Calculated properties

formula, symmetry, system, theory, remark, highest optical phonon frequency at Γ [1/cm]
CuAu-type In0.5Ga0.5As, -, +0.75% biaxial strain in the (001) plane, revPBE, without LO-TO splitting, 223
InSn, "P6_3/mmc, no. 194", "+1% biaxial strain in the (11-20) plane, other dimensions held", DFT (PBEsol), without LO-TO splitting, 122
Ba2BiNbO6, "Amm2, no. 38", -, MACE-MPA-0 (machine-learned potential), without LO-TO splitting, 705
NbSe2, -, "2D sheet, +1.5% biaxial strain in its plane", DFT-LDA, without LO-TO splitting, 285
MgYAuPb, "F-43m, no. 216", -, SevenNet-0 (machine-learned potential), without LO-TO splitting, 170
InAlAsSb, "Pmm2, no. 25", -, DFT (PBEsol), without LO-TO splitting, 323
Ba2SrHf3O9, "P4/mmm, no. 123", -, MACE-MPA-0 (machine-learned potential), without LO-TO splitting, 785
ordered In0.25Ga0.75Sb, "R3m, no. 160", at 4 GPa, DFT (PBE), without LO-TO splitting, 227